[r²SCAN+DMFT at 600 K with a fixed double counting, paramagnetic] monoclinic La2NiGa [P21/m]: paramagnet's gap by DMFT = 0.0 eV, mass enhancement by DMFT = 1.05, electronic heat capacity coefficient γ by DMFT, per formula unit = 7.2 mJ/(mol K²), largest instantaneous local moment along one axis by DMFT = 0.99 μB, paramagnet's largest lasting local moment along one axis by DMFT = 0.03 μB
[PBEsol+DMFT at 600 K with a fixed double counting, paramagnetic] V3Ga2C [P4132]: paramagnet's gap by DMFT = 0.0 eV, mass enhancement by DMFT = 1.30, electronic heat capacity coefficient γ by DMFT, per formula unit = 8.0 mJ/(mol K²), largest instantaneous local moment along one axis by DMFT = 1.81 μB, paramagnet's largest lasting local moment along one axis by DMFT = 0.20 μB
[PBEsol+DMFT at 600 K with a fixed double counting, paramagnetic] Co9Ge4B2 [I-42m]: paramagnet's gap by DMFT = 0.0 eV, mass enhancement by DMFT = 1.52, electronic heat capacity coefficient γ by DMFT, per formula unit = 56.6 mJ/(mol K²), largest instantaneous local moment along one axis by DMFT = 1.42 μB, paramagnet's largest lasting local moment along one axis by DMFT = 0.27 μB
[PBEsol+DMFT at 600 K with a fixed double counting, paramagnetic] monoclinic Zr2Ti2C3 [C2/m]: paramagnet's gap by DMFT = 0.0 eV, mass enhancement by DMFT = 1.10, electronic heat capacity coefficient γ by DMFT, per formula unit = 7.4 mJ/(mol K²), largest instantaneous local moment along one axis by DMFT = 1.52 μB, paramagnet's largest lasting local moment along one axis by DMFT = 0.10 μB
[PBEsol+DMFT at 600 K, paramagnetic] cubic perovskite LaTiO3, double counting: following, bands: pbesol, kelvin: 600: paramagnet's gap by DMFT = 0.0 eV, mass enhancement by DMFT = 1.41, electronic heat capacity coefficient γ by DMFT, per formula unit = 7.1 mJ/(mol K²), lasting local moment by DMFT = 0.22 μB, instantaneous local moment by DMFT = 1.312 μB; vs experimental value: LaTiO3 (phase not stated): band gap 0.2 eV (antiferromagnetic insulating state, below 125 K)
[PBEsol+DMFT at 600 K with a fixed double counting, paramagnetic] Ni4Ir [I4/m]: paramagnet's gap by DMFT = 0.0 eV, mass enhancement by DMFT = 1.50, electronic heat capacity coefficient γ by DMFT, per formula unit = 35.5 mJ/(mol K²), largest instantaneous local moment along one axis by DMFT = 1.06 μB, paramagnet's largest lasting local moment along one axis by DMFT = 0.18 μB
[PBEsol+DMFT at 600 K with a fixed double counting, paramagnetic] L10 TiGa [P4/mmm]: paramagnet's gap by DMFT = 0.0 eV, mass enhancement by DMFT = 1.30, electronic heat capacity coefficient γ by DMFT, per formula unit = 4.4 mJ/(mol K²), largest instantaneous local moment along one axis by DMFT = 1.64 μB, paramagnet's largest lasting local moment along one axis by DMFT = 0.26 μB
[PBEsol+DMFT at 600 K with a fixed double counting, paramagnetic] orthorhombic ZrNiH [Cmcm]: paramagnet's gap by DMFT = 0.0 eV, mass enhancement by DMFT = 1.10, electronic heat capacity coefficient γ by DMFT, per formula unit = 3.9 mJ/(mol K²), largest instantaneous local moment along one axis by DMFT = 1.03 μB, paramagnet's largest lasting local moment along one axis by DMFT = 0.04 μB